First-principles data

PBE predicts that GeTiO4 (space group P21/c) has a ΔHf of -2.3 eV atom⁻¹.
PBE predicts that TaVSi₂ (space group Pmmm) has a ΔHf of -0.3 eV atom⁻¹.
PBEsol gives HfSrS₃ (space group P3m1) a ΔHf of -1.6 eV atom⁻¹.
PBEsol predicts that AlInMg₃O₆ (space group R3m) has a ΔHf of -2.6 eV atom⁻¹.